- LiIn5Se8 (R-3m): r²SCAN volume per atom 25.9 Å³ per atom
- monoclinic Na2LiNbO4(010) surface (P2/c, no. 13): r²SCAN surface energy σ 0.61 J/m2
- monoclinic RbSbOF4 (P2_1/m, no. 11): the study of doping limits (r2SCAN+rVV10, against HSE06's band edges) n-type doping limit (E_CBM − E_F) 0.23 eV
- triclinic PtSbI(-111) surface (P-1, no. 2): r2SCAN+rVV10 surface energy σ 0.41 J/m2
- tetragonal ScZr2Al(116) surface (I4/mmm, no. 139): r²SCAN surface energy σ 1.72 J/m2
- Cd8Sb2Te5 (C2/c): r2SCAN+rVV10 G-modulus 14 GPa, elastic modulus 39 GPa
- tetragonal Zn2PdO4 (P4_122, no. 91): HSE calculated minimum vertical gap between the valence and conduction bands 3.02 eV, calculated E_g^SOC 2.89 eV
- RbSrBi (P4/nmm): r2SCAN+rVV10 volume per atom 46.9 Å³ per atom